Calculated properties

compound	space group	system	functional	result
AlCrNiO4	P4_122, No. 91	-	r2SCAN+U	rms displacement of Ni along c at 298 K 0.060 angstrom; u_rms,⊥c(Ni, 298 K) 0.060 angstrom; rms displacement of Al along c at 298 K 0.057 angstrom; u_rms,⊥c(Al, 298 K) 0.057 angstrom; rms displacement of Cr along c at 298 K 0.053 angstrom; u_rms,⊥c(Cr, 298 K) 0.053 angstrom
O2RbSc	R-3m, No. 166	-	r²SCAN	E above hull 0.0 meV per atom; E_coh 5.55 eV atom⁻¹; mass density 4.60 g/cm3
CsIO3	Pmn2_1, No. 31	-	r²SCAN	Cs RMS displacement per axis at 0 K 0.047 angstrom; I RMS displacement per axis at 0 K 0.039 angstrom; O RMS displacement per axis at 0 K 0.074 angstrom
BaCa2F6	C2/m, No. 12	absolute temperature 300 K	r²SCAN	lattice thermal conductivity κ_L of an individual 100 nm crystallite along the a axis 1.1 W/m-K; lattice thermal conductivity along the b axis within a single 100 nm grain 1.8 W/m-K; intragrain lattice thermal conductivity along c for a grain size of 100 nm 1.2 W/m-K